Relaxed structures from a DFT study of the etch step (*O)SiCl3 + Cl2(g) → *OCl + SiCl4(g) (Cl2 breaking the last Si-O back bond; once the site has reacted with 2 HCl) on α-cristobalite SiO2(101) with 4.9 single silanols per nm²

They can include metastable forms, forms that only their symmetry keeps from distorting, and reference structures, such as a clean host or a free molecule. Many lattices were held, and may come from another functional. Learned potentials proposed many of the starting structures, and made any amorphous part.

A slab (1 Cl, 17 H, 63 O and 31 Si atoms), relaxed in r2SCAN+rVV10 with the first 40 atoms held:
112
Lattice="12.8567 0 0 -2.0524 12.6918 0 0 0 27.5" pbc="T T F"
H 7.08 2.814 6
H 3.353 5.987 6
H -0.375 9.16 6
H 8.755 12.333 6
H 1.73 0.184 6.474
H 10.859 3.357 6.474
H 7.132 6.53 6.474
H 3.405 9.703 6.474
O 5.86 1.102 7.332
O 2.133 4.275 7.332
O 11.262 7.448 7.332
O 7.535 10.621 7.332
Si 6.589 2.542 7.355
Si 2.862 5.715 7.355
Si -0.866 8.888 7.355
Si 8.264 12.061 7.355
Si 2.254 0.295 7.843
O 9.267 0.518 7.773
Si 11.383 3.467 7.843
O 5.539 3.691 7.773
Si 7.656 6.64 7.843
O 1.812 6.864 7.773
Si 3.929 9.813 7.843
O 10.941 10.037 7.773
O 0 2.816 7.898
O 9.129 5.989 7.898
O 5.402 9.162 7.898
O 1.675 12.335 7.898
Si 5.232 0.017 8.345
O 2.383 1.84 8.29
Si 1.505 3.19 8.345
O 11.512 5.013 8.29
Si 10.634 6.363 8.345
O 7.785 8.186 8.29
Si 6.907 9.536 8.345
O 4.058 11.358 8.29
O 7.806 2.577 8.414
O 4.078 5.75 8.414
O 0.351 8.923 8.414
O 9.481 12.096 8.414
Si 9.109 1.723 8.838
Si 10.777 11.237 8.85
O 10.408 2.678 8.867
Si 5.379 4.892 8.852
O 6.682 5.845 8.864
Si 1.651 8.067 8.854
O 2.955 9.02 8.866
O -0.774 12.19 8.866
O 5.262 0.627 9.844
O 1.528 3.852 9.814
O 10.662 7.02 9.817
O 6.907 10.158 9.831
O 5.199 4.291 10.342
O 10.543 10.665 10.339
O 8.954 1.151 10.351
O 1.449 7.504 10.356
O 0.099 2.187 11.242
O 9.099 5.457 11.223
Si 4.526 0.447 11.269
Si 0.86 3.618 11.257
Si 9.962 6.83 11.251
O 5.572 8.403 11.261
Si 6.217 9.894 11.274
O 1.695 11.722 11.318
O 3.443 1.654 11.445
O -0.181 4.81 11.575
O 8.99 8.071 11.574
O 5.032 10.941 11.576
Si 9.511 1.487 11.822
Si 5.665 4.466 11.884
Si 1.929 7.698 11.893
Si 11.053 10.868 11.861
O -0.352 10.192 12.039
O 9.623 3.056 12.138
O 7.155 3.864 12.12
O 3.401 7.08 12.105
H 5.211 11.727 12.104
O 10.913 0.807 12.181
O -1.63 12.436 12.218
Si 8.677 4.361 12.339
O 5.753 6.012 12.306
O 2.018 9.255 12.316
Si 12.486 1.136 12.388
O 2.018 3.66 12.39
O 11.116 6.788 12.387
Si 4.954 7.417 12.396
O 7.396 10.027 12.384
Si 1.171 10.625 12.381
O 5.548 0.548 12.525
H 6.386 1.024 12.459
O 8.308 0.767 12.739
Si 3.302 2.709 12.671
Si -0.415 5.925 12.729
Si 8.714 9.166 12.741
O 4.629 3.627 12.802
O 0.867 6.905 12.831
O 9.99 10.159 12.854
O 8.902 4.984 13.825
O 1.294 11.338 13.844
O -0.103 1.787 13.854
O 5.101 8.063 13.872
H 0.824 1.762 14.145
O 2.928 1.926 14.054
H 9.816 4.959 14.148
O -0.782 5.198 14.143
O 8.371 8.418 14.146
H 3.376 1.084 14.213
H 5.996 8.245 14.187
H -0.345 4.361 14.341
H 8.737 7.539 14.293
Cl 8.569 0.898 14.407
H 1.416 10.767 14.606
